* indium titanium fluoride InTiF4 in P-43m, (110) face, 7.2 Å thick film: DFT (PBEsol) average nearest-neighbor distance ⟨d_NN⟩ 1.942 Å, shortest interatomic contact 1.803 Å
* platinum sulfide PtS2 in P-3m1, nanosheet, N = 2 layers: DFT (PBE) IP 5.35 eV
* indium sulfide InS, nanosheet: r2SCAN meta-GGA maximum zone-centre phonon frequency ω_max of the modelled cell 319.5 1/cm
* TaLi2PO6 in R3, neutral V_P center, 40-atom supercell, elemental reference states: r2SCAN meta-GGA (remark: doubtful: it includes the strain energy of another functional's geometry) E_f 16.00 eV
* 4Hb-TaSe2, nanosheet, N = 2 layers: DFT-LDA N(E) within ~0.2 eV of E_F 0.678 states/eV per atom
* ordered Sn0.5Ge0.5Sb2Te4 in Cm, nanosheet, 1 monolayer: HSE06@PBE (remark: doubtful) EA 4.24 eV
* scandium indium gallium oxide ScInGa2O6 in R3, Hg_In center, on 1 of 4 sublattice sites: DFT (PBEsol) cell spin magnetic moment 1 μB, largest on-site spin moment 0.153 μB
* Sc2TiSiO7 in Cm, (010) surface, 8.7 Å film: r2SCAN meta-GGA IP 6.60 eV
* anatase HfO2: TPSS calculated widest gap in the density of states around E_F 4.550 eV, calculated E_LUMO − E_HOMO 4.550 eV; vs measured: HfO2 (monoclinic, P21/c): band gap = 5.7 eV
* tin oxide SnO in Pmn2_1, neutral H_i center, +2.4% biaxial strain in the (010) plane, 32-atom supercell: r2SCAN meta-GGA cell spin magnetic moment 1 μB, largest on-site spin moment 0.063 μB
* 2H-WTe2 in P63/mmc, sheet, 3 layers: DFT (PBE) IP 4.60 eV
* NiTeSe(11-20) slab in P3m1, 7.4 Å thick film: DFT (PBEsol) N(E) within ~0.2 eV of E_F 0.636 states/eV per atom
* Ge6Si3C in Cm: DFT-LDA mixing enthalpy with respect to Cm Ge3Si2 and Cm Ge3C2 53.15 meV per atom
* ordered Al0.5Ga0.5N(100) slab in P-4m2, 4.7 Å thick film: r2SCAN+D3(BJ) IP 5.50 eV
* HCu2PO5 in Pnnm, Cl_O center (site 2 of 4), on 1 of 20 sublattice sites: r2SCAN meta-GGA (remark: doubtful: it includes the strain energy of another functional's geometry) substitution energy 2.44 eV
* ordered Mg0.5Zn0.5O in P3m1, neutral V_Zn center, -4.5% biaxial strain in the (0001) plane, 36-atom supercell: PBE+D3 cell spin magnetic moment 1.995 μB, largest on-site spin moment 0.331 μB